{"formula": "InNbTiHf", "sg": "P4mm", "xc": "PBEsol", "DOS within ~0.2 eV of EF [states/eV per atom]": 0.944, "⟨vF⟩ [10⁵ m/s]": 3.372, "VRH shear modulus G [GPa]": 49.42, "E_Hill [GPa]": 130.2, "single-crystal elastic constant C11 [GPa]": 165.4, "single-crystal elastic constant C12 [GPa]": 107.8}
{"formula": "Hf3Sn", "sg": "Pm-3m", "xc": "PBEsol+SOC", "remark": "doubtful", "DOS within ~0.2 eV of EF [states/eV per atom]": 0.947}
{"formula": "Ba2CuAuO4", "sg": "P4/mmm", "case": "-3% biaxial strain in the (100) plane", "xc": "PBEsol+D3(BJ)", "DOS within ~0.2 eV of EF [states/eV per atom]": 0.723, "largest on-site spin moment [Bohr magnetons]": 0.000}
{"formula": "AlCa3O", "sg": "Pm-3m", "case": "+0.5% uniaxial strain along [110]", "xc": "PBEsol", "DOS within ~0.2 eV of EF [states/eV per atom]": 0.712}